Computed values

| formula | space group | case | theory | remark | substitutional energy [eV] |
|---|---|---|---|---|---|
| Mg2SnSiN4 | C2 | Al substituting for Si, 1 in 4 | DFT (PBE) | doubtful: it includes the strain energy of another functional's geometry | 1.91 |
| Zr2W2C3 | #160 | point defect P_{C} (site 2 of 3), substituted fraction x = 1/12 | DFT (PBEsol) | - | 0.89 |
| TiV3O8 | #65 | point defect N_{O} (site 3 of 3), substituted fraction x = 1/16 | DFT (PBEsol) | - | 3.19 |
| PAsO4 | Pnma | V substituting for P, 1 in 8 | r²SCAN+D3(BJ) | doubtful | -0.18 |
| Zn3S2Se | #44 | point defect Al_{Zn} (next to 2 S and 2 Se), substituted fraction x = 1/15 | DFT (PBEsol) | - | 1.12 |
| Zr2AlC MAX phase | #194 | point defect N_{C}, substituted fraction x = 1/8 | DFT (PBEsol) | - | -2.29 |
| wurtzite CdS | P63mc | Ga substituting for Cd, 1 in 18 | PET-MAD-S 1.6 (machine-learned potential) | - | 0.17 |
| ordered MgS0.5Se0.5 | #160 | point defect Sb_{Mg} (next to 3 S and 1 Se), substituted fraction x = 1/14 | PBEsol+D3(BJ) | doubtful: it includes the strain energy of another functional's geometry | 3.93 |
| HfGeO4 | #65 | point defect Sb_{Ge}, -0.8% biaxial strain in the (010) plane (indexed on the ordered cell), 1 in 4 | TPSS | doubtful: it includes the strain energy of another functional's geometry | 1.91 |
| zinc-blende BP | #216 | point defect Hg_{B}, substituted fraction x = 1/27 | MACE-MPA-0 (machine-learned potential) | - | 3.92 |
| TiWAl6 | #12 | point defect Ge_{Al} (next to 8 Al, 1 Ti and 3 W), substituted fraction x = 1/18 | BLYP | doubtful: it includes the strain energy of another functional's geometry | 1.21 |
| ordered Sn0.5Ge0.5 | #186 | point defect Al_{Sn}, substituted fraction x = 1/18 | DFT (PBEsol) | - | 0.04 |
| ZrWCO | #160 | point defect Hf_{Zr}, substituted fraction x = 1/7 | PET-MAD-S 1.6 (machine-learned potential) | - | -0.20 |
| CdZnAs4 | F222 | Te substituting for As, 1 in 16 | r2SCAN meta-GGA | doubtful | 0.73 |
| low-pressure Mg3BN3 | - | Zn substituting for B, 1 in 8 | PET-OMat-S (machine-learned potential) | - | 3.35 |
| Ge2Si5 | #44 | point defect P_{Ge} (site 4 of 4), substituted fraction x = 1/8 | MS2 | doubtful: it includes the strain energy of another functional's geometry | 0.31 |
| ZrSiC2 | P3m1 | Sc substituting for Zr (site 1 of 2), 1 in 8 | MACE-MPA-0 (machine-learned potential) | - | 0.35 |
| WTaO4 | #113 | point defect F_{O} (next to 2 Ta and 1 W), substituted fraction x = 1/16 | DFT (PBE) | - | 0.24 |
| demicheleite-(Br) (BiSBr) | Pnma | Pb substituting for Bi, 1 in 8 | r²SCAN+rVV10 | doubtful: it includes the strain energy of another functional's geometry | 0.86 |
| Zr2CN | #123 | point defect Cl_{C}, substituted fraction x = 1/8 | SevenNet-l3i5 (machine-learned potential) | - | 0.62 |
| Ag3ClBr2 | #164 | point defect Hg_{Ag} (next to 3 Br and 3 Cl), substituted fraction x = 1/12 | revPBE+D3(BJ) | doubtful: it includes the strain energy of another functional's geometry | 0.49 |
| beta-GaN | - | point defect As_{N}, substituted fraction x = 1/27 | DFT-LDA | doubtful: it includes the strain energy of another functional's geometry | 4.29 |
| Mg2TiSiO6 | #146 | point defect Nb_{Ti}, substituted fraction x = 1/4 | PET-OMat-S (machine-learned potential) | - | 2.22 |
| ordered Sn0.125Si0.375Ge0.5 | #156 | point defect Bi_{Ge} (site 2 of 4), substituted fraction x = 1/16 | DFT (PBE) | doubtful: it includes the strain energy of another functional's geometry | 1.15 |